compound & space group & system & functional & remark & result \\
\hline
fluorinated (001)-oriented m-HfO₂ slab with 7.6 bridge-bonded F atoms per nm² & - & S atom (bonded to 2 H, and to Hf of the surface; donating an H bond to O) of intact adsorbed H2S, areal coverage of 0.95 per square nanometer & HSE06 ΔSCF on r2SCAN+rVV10 geometries & its lab check passed, but had no case like this; one of several forms of this termination; the surface is metastable, as it has a lower form & S 2p3/2 BE (vs. E_vac of the adsorbate-free surface, one-point calibration to experiment) 169.93 eV \\
gaseous Ta(SH)5 & - & name: pentakis(sulfanyl)tantalum & binary-encounter-Bethe (BEB) theory on G0W0 levels//ωB97X-D3(BJ) & not checked against measurements & Maxwellian electron-impact ionization rate coefficient at T_e = 2 eV 1e-15 m³/s; Maxwellian electron-impact ionization rate coefficient at T_e = 3 eV 8e-15 m³/s; Maxwellian electron-impact ionization rate coefficient at T_e = 5 eV 4.7e-14 m³/s; Maxwellian electron-impact ionization rate coefficient at T_e = 10 eV 2.2e-13 m³/s \\
wurtzite CdSe & P63mc & Bi on Se's site & HSE06 & not checked against measurements & free-to-bound emission linewidth at room temperature (hole capture in charge state -1) 0.31 eV \\
gaseous In(OH)Cl2 & - & - & ωB97X-D3(BJ) & - & magnitude of the dipole moment 1.40 D \\
cubic In₂O₃ & - & Al–Zn defect pair (Al_{In}–Zn_{In}), charge 0, spin 1/2, on the In site with 6 O at a mean 2.18 Å and the In site with 6 O at a mean 2.19 Å, about C1 symmetry, nucleus: Zn with 4 O at 2.01 to 2.14 Å, part of the defect, 2.65 Å from the atom with the most spin & PBEsol on HSE06 geometries & a lower, rearranged state exists & ⁶⁷Zn quadrupolar coupling constant C_Q -20.7 MHz; net spin within the atom's Voronoi cell 0.014 electrons \\
Ni2Si & Pnma & Na migration by the interstitial mechanism, axes b < a < c & r2SCAN & - & Q_B(Na, TS) from Bader charge analysis 0.73 e; transition-state sodium magnetic moment 0 μ_B; transition-state relaxation volume 26.7 Å^3; d_min(Na-Ni) at the TS 2.22 Å; d_min(Na-Si) at the TS 2.41 Å \\
wurtzite GaN & - & Re-on-Ga substitution (Re_{Ga}), charge state +2, 2 unpaired electrons & HSE06 & from a small supercell, whose images affect the defect strongly & distance between Re and its 3 nearest N neighbours 1.92 Å; Re–N bond-stretching force constant (3 nearest N neighbours) 16.5 eV/Å²; distance between Re and its 4th closest N neighbour 1.94 Å; spring constant along the line from rhenium to the 4th closest nitrogen atom 15.1 eV/Å² \\
amorphous In-Ga-Zn oxide (In:Ga:Zn = 2:1:2) & - & In atom (bonded to 5 O; 3.37 Å from the defect) at interstitial H (charge -1; as H on metal; nearest metals Zn at 1.6 Å, In at 2.1 Å, In at 2.6 Å, In at 3.0 Å and In at 3.4 Å) & LAK on r2SCAN geometries & such values missed their lab check, which had only other elements; a learned potential made the glass; usually not the lowest form at this charge & C_Q(¹¹⁵In) 124 MHz \\